HSE06+rVV10 on r2SCAN+rVV10 geometries gives one lead atom on free-standing monolayer 1H-MoSe2 with one molybdenum vacancy (remark: not checked against measurements; leaving the opening costs more) a ΔE‡ for passage through the sheet from the most stable site of 1.60 eV.
r2SCAN+rVV10 predicts that single Nb atom on S-deficient freestanding monolayer 1T-TiS2, with a closest pair of S atoms removed from the top and bottom surfaces (remark: not checked against measurements; the empty opening is metastable; assumes that the spin changes freely) has a ΔE‡ for passage through the sheet from the most stable site of 1.13 eV.
RPBE on r2SCAN+rVV10 geometries predicts that V single atom on a free-standing 1H-MoSe2 monolayer with a single O-for-Se substitution in the top Se layer (remark: not checked against measurements; assumes that the spin changes freely; a lower state that displaces an atom of the sheet isn't counted) has a ΔE‡ for passage through the sheet from the most stable site of 1.84 eV.
RPBE on r2SCAN+rVV10 geometries predicts that isolated Mo atom on substrate-free 1H-MoS2 single layer with two side-by-side through-thickness S divacancies (remark: not checked against measurements; leaving the opening costs more) has a ΔE‡ for passage through the sheet from the most stable site of 1.83 eV.